the bond scission of adsorbed CCHCHCHC that gives CHCHC* and CHC* on the Si-terminated (10-12) surface of TaSi2 was studied in optB88-vdW//rev-vdW-DF2 (remark: not checked against measurements; the surface itself rearranges), where its reaction energy relative to isolated adsorbed species, without coadsorbate interactions equals -0.72 eV. The reaction Si-O + CH3OH → Si-OCH3 + H-O of one molecule with one Si-O bond in OSG (SiCOH) with two methyl groups per three Si atoms (modeled as Si27C18O45H54) (mean over 3 typical bonds) was studied in rev-vdW-DF2 on r²SCAN+rVV10 geometries (remark: the same calculation in r2SCAN+rVV10 missed its lab check on reaction energies; the glass is a bond-switching model), where its net reaction energy E_rxn (reference: molecule in vacuum and empty glass matrix, negative values favorable) equals 0.17 eV. The reaction C7H5O* + H2 → benzaldehyde + H* at a full inhibitor layer of benzaldehyde (bound by benzaldehyde → C7H5O* + ½ H2; 2.0 per nm²) on bare W(110) (1.48 nm² cell) was studied in RPBE//r²SCAN+rVV10 (remark: r2SCAN+rVV10 missed its lab check on layers' densities and losses), where its energy change of reaction from isolated reactants to adsorbed products equals -0.63 eV, its ΔE_rxn (separated reactants → separated products) equals 1.21 eV and its desorption energy of the gaseous by-product equals 1.84 eV. Within RPBE//rev-vdW-DF2, the reaction SiBrI2* → SiBrI* + I* on Si-terminated NbSi2(10-12) (remark: not checked against measurements) is found to have a reaction energy relative to isolated adsorbed species, without coadsorbate interactions of -0.47 eV. Within rev-vdW-DF2//r²SCAN+rVV10, the reaction Ge2H6 → GeH3* + GeH3* on adsorbate-free Si0.5Ge0.5(100) with p(2×2) dimer buckling (1.22 nm² cell) (remark: not checked against measurements; one random arrangement of the alloy) is found to have an energy change of reaction from isolated reactants to adsorbed products of -1.85 eV. Within HSE06-D3(BJ)//r²SCAN+rVV10, the etch step (*Si)SiF3 + F(g) → *Si• + SiF4(g) (F• breaking the last Si-Si back bond; once the site has reacted with 2 F2) on Si(110), with one F on each top Si atom (1.25 nm² cell) (remark: not checked against measurements) is found to have a ΔE_rxn (separated reactants → separated products) of -5.27 eV, a reaction energy with products still adsorbed, relative to the separated reactants of -5.53 eV and a product desorption energy of 0.26 eV. the elementary step CHOH* → COH* + H* on Si-terminated MoSi2(10-11) (hexagonal phase) was studied in rev-vdW-DF2 (remark: not checked against measurements), where its reaction energy relative to isolated adsorbed species, without coadsorbate interactions equals 0.12 eV. Within r²SCAN+rVV10//rev-vdW-DF2, dissociation of adsorbed Ir(CH2CHCH2)2 into adsorbed Ir(CH2CHCH2)(CH2CCH2) and an adsorbed H atom on Si-terminated IrSi(011) (axes b < a < c) (remark: this method puts whole depositions too far uphill) is found to have a reaction energy relative to isolated adsorbed species, without coadsorbate interactions of -0.49 eV. The reaction Si(nPr)Cl3 → SiC3H7* + Cl* + Cl* + Cl* (in which further bonds part too; Si(nPr)Cl3 = trichloro(propyl)silane) on Mo(110) (clean surface) (1.12 nm² cell) was studied in optB88-vdW//r²SCAN+rVV10 (remark: not checked against measurements; other bonds change too), where its ΔE_r for forming the adsorbed products from the non-interacting reactants, with the surface annealed equals -5.31 eV. Within optB88-vdW//r²SCAN+rVV10, the reaction Hf(OtBu)4 → Hf(OtBu)3* + OtBu* (Hf(OtBu)4 = tetrakis(tert-butoxo)hafnium) on amorphous Ta2O5 with 4.7 OH/nm² (1.27 nm² cell) (remark: not checked against measurements; one patch of a glass that a learned potential made; the slab has a lower form) is found to have an energy change of reaction from isolated reactants to adsorbed products of -2.42 eV. SiF3I* → SiF2I* + F* on the Si/Ti-terminated C54-TiSi2(131) surface (lattice parameters a < b < c) was studied in RPBE//rev-vdW-DF2 (remark: not checked against measurements), where its reaction energy relative to isolated adsorbed species, without coadsorbate interactions equals -1.75 eV. Within HSE06-D3(BJ)//r²SCAN+rVV10, the reaction Si(OH)(OtBu)3 → C12H27O4Si* + H* (by O-H scission, opening one of the surface's Si-O bonds; Si(OH)(OtBu)3 = tris(tert-butoxy)(hydroxy)silane) on amorphous SiO2 with 4.1 OH/nm² (1.45 nm² cell) (remark: not checked against measurements; one patch of a glass that a learned potential made; the slab has a lower form) is found to have a ΔE_r for forming the adsorbed products from the non-interacting reactants, with the surface annealed of -1.61 eV.